Computed values

r²SCAN predicts that a (130)-oriented InTi3O surface (Cmcm) has an E_surf of 1.57 J m-2.
HSE gives K2UTeO7 (P21/c) a calculated E_g^dir of 4.01 eV and a calculated E_g^SOC of 3.77 eV.
r²SCAN gives Au6Tl4Se5 (P31m) a mass density of 9.08 g/cm^3, a formation energy with respect to competing phases of 52 meV/atom and a cohesive energy E_c of 3.02 eV atom⁻¹.
r²SCAN predicts that a (10-1)-oriented FeHf3Si3 surface (C2/m) has a workfunction of 3.83 eV.